Simulation summary

r2SCAN+rVV10 with HSE06 band edges predicts that I4/mmm In (001) deposited on I-42m Cu2ZnSiTe4 (001) (remark: this method failed a lab check: a barrier's change between two metals on one substrate) has a Schottky barrier Φn of 0.388 eV and a Schottky barrier Φp of 0.490 eV.

r2SCAN+rVV10 with HSE06 band edges gives Pt (001) on top of lithium niobate-structured LiNbO3 (11−20) a Schottky barrier Φn of 1.54 eV.